Simulation summary

With r2SCAN+rVV10, we obtain for C5H12Br3Cu2N in P-1 an E_f of -0.27 eV/atom.
With r2SCAN, we obtain for TaZn16 in Cmcm an E_f of -0.03 eV/atom.